Compound & Theory & Remark & Standard reduction potential vs. SHE [V] \\
\hline
aqueous half-reaction [VO(OH)(H2O)4]²⁺ + e⁻ ⇌ [VO(OH)(H2O)4]⁺ & PBE0-D3(BJ)/SMD//B3LYP-D4 with no outer waters and a literature proton hydration energy & the same calculation in ωB97M-V/SMD missed its lab check; the method's mean absolute error on like measurements is 0.38 V & 1.63 \\